Calculated properties

bare Co(0001), surface Co atom (bonded to H and 9 Co, and to N of the adsorbate; 0.2 Å above the adsorbate-free surface's top heavy atom) beside the adsorbed product of the step NMe2* → MeN=CH2* + H* (earlier: NMe2 is adsorbed alone), coverage 1.19 per nm²; r2SCAN+rVV10 (remark: the product may have lower forms); bond length Co-H: 1.76 Å; shortest bond length Co-Co: 2.42 Å; longest bond length Co-Co: 2.63 Å; bond length Co-N (to the adsorbate): 2.01 Å